## 4H-carborundum, V_Si-N_C complex, 4H, charge state 0, S = 3/2, hexagonal C and quasi-cubic Si sites, approximately Cs symmetry
PBEsol on HSE06 geometries results
remark: a state with opposed spins is lower; not HSE06's ground state
net spin magnetization summed over all C sites: 2.68 electrons
net spin magnetization summed over all N sites: 0.07 electrons
net spin magnetization summed over all Si sites: 0.24 electrons